According to LC-ωPBE-D3(BJ)/SMD//B3LYP-D4, the hydrolysis of the Si–F bond of Si(OH)$_3$-F in water (associative path, 1 extra explicit water, pure water) (remark: this method missed its lab check) has a ΔG(separated reactants → reactant complex) at 25 °C of 11.9 kJ mol⁻¹, a ΔG of the adduct intermediate with respect to the separate reactants at 25 °C of 37.0 kJ mol⁻¹, a ΔG‡ of TS2 (Si–F scission with 2 H transfers, 25 °C) measured from the separated reactants of 96.7 kJ mol⁻¹ and a G(product complex) − G(separated reactants) at 25 °C of 36.6 kJ mol⁻¹.
At the PBE0-D3(BJ)/SMD//B3LYP-D4 level, Si–Si bond cleavage by water in the Si cluster model SiH(SiH$_3$)$_2$-SiH$_3$ in the aqueous phase (no-adduct direct mechanism, +1 explicit H2O, neat water) (remark: this method missed its lab check) shows a ΔG(separated reactants → reactant complex) at 25 °C of 17.9 kJ mol⁻¹ and a G(product complex) − G(separated reactants) at 25 °C of -13.2 kJ mol⁻¹.
At the r2SCAN-D4/SMD//B3LYP-D4 level, aqueous-phase scission of the silicon–oxygen bond in Si(OH)F$_2$-OSiH$_3$ (a molecular model for SiO$_2$) by the F⁻ ion (1 M etchant, 4 more waters treated explicitly, associative channel) (remark: this method missed its lab check) shows a ΔG(separated reactants → reactant complex) at 25 °C of 2.1 kJ mol⁻¹, a relative free energy ΔG of the adduct IM1 at 25 °C (separated reactants taken as zero) of -22.6 kJ mol⁻¹, a Gibbs energy at 25 °C of the second transition state, where the silicon–oxygen bond forms, referenced to infinitely separated reactants of 6.8 kJ mol⁻¹, a ΔG(separated reactants → adduct Int2) at 25 °C of 5.1 kJ mol⁻¹, a Gibbs free energy of TS3 (2 H transfers) relative to the separated reactants at 25 °C of 26.4 kJ mol⁻¹ and a Gibbs free energy of the third intermediate (adduct) relative to the separated reactants at 25 °C of 30.6 kJ mol⁻¹.
At the LC-ωPBE-D3(BJ)/SMD//B3LYP-D4 level, Si–C bond cleavage by aqueous HF$_2$⁻ in the low-k organosilicate cluster model Si(OH)$_3$-CH$_3$ (no extra explicit H2O, [etchant] = 1 M, associative mechanism) (remark: this method missed its lab check; with so few waters the separated reactants lie too high, so the etchant seems too reactive) shows a ΔG(separated reactants → reactant complex) at 25 °C of -0.3 kJ mol⁻¹, a first transition-state free energy referenced to the reactants at infinite separation (silicon–fluorine bond formation, 25 °C) of 62.2 kJ mol⁻¹, a ΔG of the adduct intermediate with respect to the separate reactants at 25 °C of 35.6 kJ mol⁻¹, a free energy of the second transition state (Si–C bond breaking and hydrogen transfer) relative to the isolated reactants at 25 °C of 149.2 kJ mol⁻¹ and a G(product complex) − G(separated reactants) at 25 °C of -99.0 kJ mol⁻¹.
At the ωB97M-V/SMD//B3LYP-D4 level, Si–O bond scission in Si(OH)$_2$F-OSi(OH)$_3$, a molecular model of SiO$_2$, via acidic hydrolysis with H$_3$O⁺ in water (1 M etchant, 2 more waters treated explicitly, associative channel) (remark: this method missed its lab check; probably too high, as the hydronium must stay beside the bond) shows a ΔG(separated reactants → reactant complex) at 25 °C of 23.5 kJ mol⁻¹, a first transition-state free energy referenced to the reactants at infinite separation (silicon–oxygen bond formation, 25 °C) of 57.3 kJ mol⁻¹, a relative free energy ΔG of the adduct IM1 at 25 °C (separated reactants taken as zero) of 52.1 kJ mol⁻¹, a ΔG(separated reactants → TS2) at 25 °C (H transfer) of 83.0 kJ mol⁻¹, a ΔG(separated reactants → adduct Int2) at 25 °C of 79.3 kJ mol⁻¹ and a G(product complex) − G(separated reactants) at 25 °C of 47.3 kJ mol⁻¹.
At the LC-ωPBE-D3(BJ)/SMD//B3LYP-D4 level, Si–Si bond cleavage by water in the Si cluster model Si(SiH$_3$)F$_2$-SiH$_3$ in the aqueous phase (associative pathway in pure water, 2 extra explicit H2O) (remark: this method missed its lab check) shows a ΔG(separated reactants → reactant complex) at 25 °C of 23.9 kJ mol⁻¹, a Gibbs free energy of the first transition state (Si-O bond formation and H transfer) relative to the separated reactants at 25 °C of 65.0 kJ mol⁻¹, a ΔG of the adduct intermediate with respect to the separate reactants at 25 °C of 34.8 kJ mol⁻¹, a free energy of the second transition state (Si–Si bond breaking, 2 hydrogen transfers) with respect to the isolated reactants at 25 °C of 109.5 kJ mol⁻¹ and a G(product complex) − G(separated reactants) at 25 °C of -93.4 kJ mol⁻¹.
At the PBE0-D3(BJ)/SMD//B3LYP-D4 level, the aqueous cleavage of the Al-N bond of AlCl2(H2O)-NHAl(OH)2(H2O) (a cluster model of AlN) by OH⁻ (3 further explicit waters, etchant at 1 mol/L, hydrolysis) (remark: this method missed its lab check; includes the metal's uptake of water; the metal may hold too few waters; forms with a further bridge, which can be much lower, were left out) shows a ΔG(separated reactants → reactant complex) at 25 °C of -52.7 kJ mol⁻¹, a free energy barrier to Al–N bond breaking measured from the isolated reactants at 25 °C of -15.0 kJ mol⁻¹ and a G(product complex) − G(separated reactants) at 25 °C of -91.7 kJ mol⁻¹.
At the ωB97M-V/C-PCM//B3LYP-D4 level, Si nitride Si-N scission by HF (Si(NH$_2$)$_3$-NH$_2$ cluster, aqueous phase) (1 M etchant, 2 more waters treated explicitly, associative channel) (remark: this method missed its lab check) shows a ΔG(separated reactants → reactant complex) at 25 °C of 12.8 kJ mol⁻¹, a first transition-state free energy referenced to the reactants at infinite separation (silicon–fluorine bond formation, 25 °C) of 18.3 kJ mol⁻¹, a relative free energy ΔG of the adduct IM1 at 25 °C (separated reactants taken as zero) of -35.7 kJ mol⁻¹, a ΔG(separated reactants → adduct Int2) at 25 °C of -35.4 kJ mol⁻¹, a ΔG$_{TS2}$ relative to the free reactants (Si-N breaking, T = 25 °C) of -24.6 kJ mol⁻¹ and a G(product complex) − G(separated reactants) at 25 °C of -85.0 kJ mol⁻¹.
At the PBE0-D3(BJ)/SMD//B3LYP-D4 level, the aqueous oxidation of the Ge-H bond of GeH2(GeH3)-H (a cluster model of germanium) by H2O2 with HCl (3 further explicit waters, etchant at 1 mol/L, its parts already together, one-step oxidation) (remark: this method missed its lab check) shows a ΔG(separated reactants → reactant complex) at 25 °C of 21.7 kJ mol⁻¹, a free-energy barrier from the separated reactants for formation of the Ge–O and H–O bonds with cleavage of the Ge–H and O–O bonds at 25 °C of 106.3 kJ mol⁻¹ and a G(product complex) − G(separated reactants) at 25 °C of -356.0 kJ mol⁻¹.
According to DLPNO-CCSD(T)/CBS//B3LYP-D4 plus ωB97M-V/SMD solvation, the wet-etch step in which aqueous HF$_2$⁻ breaks the Ge-Si bond of the SiGe cluster model GeH$_2$(SiH$_3$)-SiH$_3$ (microsolvated with 1 extra H2O, 1 mol·L⁻¹ etchant, adduct-free direct route) (remark: this method missed its lab check; with so few waters the separated reactants lie too high, so the etchant seems too reactive) has a ΔG(separated reactants → reactant complex) at 25 °C of 34.0 kJ mol⁻¹, a Gibbs energy of the transition state relative to the separated reactants (Si-F forms, Ge-F forms, Ge-Si breaks and H transfer, 25 °C) of 172.3 kJ/mol and a G(product complex) − G(separated reactants) at 25 °C of 39.1 kJ mol⁻¹.
According to LC-ωPBE-D3(BJ)/SMD//B3LYP-D4, aqueous Zn-Se scission with HCl as the etching species (Zn(OH)(H$_2$O)$_2$-SeH cluster for ZnSe) (via initial addition of the incoming ligand to the metal, 1 M etchant as a preformed complex, 3 added explicit waters) (remark: this method missed its lab check; includes the metal's uptake of water; the metal may hold too few waters) has a ΔG(separated reactants → reactant complex) at 25 °C of -61.0 kJ mol⁻¹, a first transition-state free energy referenced to the reactants at infinite separation (zinc–chlorine bond formation, 25 °C) of -38.2 kJ mol⁻¹, a Gibbs free energy of the intermediate (bond intact, new non-water ligand on the metal) relative to the separated reactants at 25 °C of -76.6 kJ mol⁻¹, a ΔG$_{TS2}$ relative to the free reactants (Zn-Se breaking, T = 25 °C) of -19.5 kJ mol⁻¹ and a G(product complex) − G(separated reactants) at 25 °C of -29.0 kJ mol⁻¹.
According to PBE0-D3(BJ)/SMD//B3LYP-D4, the aqueous-phase oxidation of AlCl₂(H₂O)-SbH₂ (a model cluster for AlSb) with H₂O₂ at the Al-Sb bond (3 extra explicit H2O, [etchant] = 1 M, multistep oxidation pathway) (remark: this method missed its lab check; includes the metal's uptake of water; the metal may hold too few waters) has a ΔG(separated reactants → reactant complex) at 25 °C of -6.0 kJ mol⁻¹, a first transition-state free energy referenced to the reactants at infinite separation (aluminum–oxygen bond formation, 25 °C) of 17.8 kJ mol⁻¹, a Gibbs free energy of the intermediate (bond intact, new non-water ligand on the metal) relative to the separated reactants at 25 °C of 10.2 kJ mol⁻¹, a Gibbs free energy of TS2 (Sb–O bond formation, Al–Sb and O–O bond cleavage, H transfer) relative to the separated reactants at 25 °C of 29.5 kJ mol⁻¹ and a G(product complex) − G(separated reactants) at 25 °C of -424.3 kJ mol⁻¹.